First-principles data

tetragonal CuZn2AlS4 [I-42m, No. 121], temperature: 300, bands: hse06, carriers: holes, doping: 19 by AMSET (r2SCAN's bands fitted to HSE06's, with spin-orbit coupling) → mobility of holes at 300 K by AMSET 24 cm²/(V s), mobility of holes at 300 K by AMSET along the second-best axis 19 cm²/(V s), share of polar phonons in the pure crystal's scattering of holes at 300 K 96 %, rate at which polar phonons scatter holes in the pure crystal at 300 K 62.6 per ps, mobility with 10¹⁹ holes per cm³ at 300 K by AMSET 17 cm²/(V s), conductivity with 10¹⁹ holes per cm³ at 300 K by AMSET 28 S/cm
tetragonal CuAl2AsSe2 [I-4m2, No. 119] by AMSET in r2SCAN with spin-orbit coupling → mobility of holes at 300 K by AMSET 48 cm²/(V s), peak power factor with holes at 300 K by AMSET 16.4 μW/(cm K²), Seebeck coefficient with 10¹⁹ holes per cm³ at 300 K by AMSET 372 μV/K
β-TeO2 [Pbca, No. 61], temperature: 300, bands: hse06, carriers: holes, doping: 19 by AMSET (r2SCAN's bands fitted to HSE06's, with spin-orbit coupling) → mobility of holes at 300 K by AMSET 12 cm²/(V s), mobility of holes at 300 K by AMSET along the second-best axis 14 cm²/(V s), share of polar phonons in the pure crystal's scattering of holes at 300 K 97 %, rate at which polar phonons scatter holes in the pure crystal at 300 K 114.4 per ps, mobility with 10¹⁹ holes per cm³ at 300 K by AMSET 14 cm²/(V s), conductivity with 10¹⁹ holes per cm³ at 300 K by AMSET 22 S/cm
monoclinic BaSrBiTaO6 [P2_1, No. 4], temperature: 300, carriers: holes, doping: 19 by AMSET in r2SCAN with spin-orbit coupling → mobility of holes at 300 K by AMSET 18 cm²/(V s), Seebeck coefficient with 10¹⁹ holes per cm³ at 300 K by AMSET 316 μV/K
B2 CsH, temperature: 300, carriers: holes, doping: 19 by AMSET in r2SCAN → mobility of holes at 300 K by AMSET 117 cm²/(V s), Seebeck coefficient with 10¹⁹ holes per cm³ at 300 K by AMSET 181 μV/K, peak power factor with holes at 300 K by AMSET 4.5 μW/(cm K²)
tetragonal CuZnPS4 [I-4, No. 82], temperature: 300, carriers: holes, doping: 19 by AMSET in r2SCAN with spin-orbit coupling → mobility of holes at 300 K by AMSET 18 cm²/(V s), Seebeck coefficient with 10¹⁹ holes per cm³ at 300 K by AMSET 362 μV/K, peak power factor with holes at 300 K by AMSET 9.4 μW/(cm K²)